Calculated properties

| Formula | Symmetry | Case | Method | Formation energy [eV/atom] |
|---|---|---|---|---|
| TaNi6Al | P63/mmc | no spin | r²SCAN+rVV10 | -0.41 |
| KFeCoAs2 | P21/m | - | DFT-r2SCAN | -0.37 |
| TaIrB2 | Pnma | - | DFT-PBE | -0.50 |
| monoclinic platinum technetium fluoride (PtTcF8) | C2 | - | DFT-r2SCAN | -1.91 |
| (H3O)SiH3F2 | R3 | - | r²SCAN+D3 | -1.08 |
| orthorhombic rubidium titanium oxide (Rb2TiO3) | Cmcm | no spin | r²SCAN+U | -2.59 |
| rhombohedral Na3MoO3F3 | R3 | - | DFT-PBE | -2.44 |
| tetragonal Gd-Ta-Os compound GdTa5Os4 | P4/m | - | DFT-r2SCAN | -0.28 |
| tetragonal potassium iron palladium fluoride (KFePdF6) | P4mm | - | r²SCAN+U | -2.30 |
| orthorhombic cesium tantalum sulfide (Cs3TaS4) | Pnma | - | DFT-HSE06 | -1.44 |
| tetragonal cesium cobalt oxide (CsCo2O4) | I4/mmm | - | r²SCAN+U | -1.10 |
| orthorhombic gadolinium gold germanide (Gd3Au4Ge4) | Immm | - | DFT-r2SCAN | -0.71 |
| CoAsTe | P213 | - | r²SCAN+rVV10 | -0.23 |
| cubic sodium lithium sulfide (NaLiS) | P-43m | - | r²SCAN+rVV10 | -1.35 |
| monoclinic perovskite BiMnO3 | C2/c | - | r²SCAN+U+rVV10 | -1.70 |
| triclinic LiHC2O4·H2O | P1 | - | r²SCAN+rVV10 | -1.33 |
| tetragonal potassium iridium germanide (KIrGe3) | I4mm | - | DFT-r2SCAN | -0.17 |
| KOs2In6Sn3 | P6/mmm | - | DFT-r2SCAN | -0.06 |
| tetragonal cesium platinum oxide (Cs3PtO4) | I4/mmm | - | r²SCAN+rVV10 | -1.26 |
| trigonal Li-Pt-Al-Sn compound LiPt3Al5Sn | P3m1 | - | DFT-r2SCAN | -0.84 |
| cubic titanium cobalt boride (Ti3Co20B6) | Fm-3m | - | DFT-r2SCAN | -0.27 |
| orthorhombic cesium strontium bromide (CsSrBr3) | Cmcm | - | optB86b-vdW | -2.09 |
| trigonal IrSBr | P-3 | - | r²SCAN+rVV10 | -0.42 |
| monoclinic lithium aluminum sulfide (Li5AlS4) | P21/m | - | r²SCAN+rVV10 | -1.49 |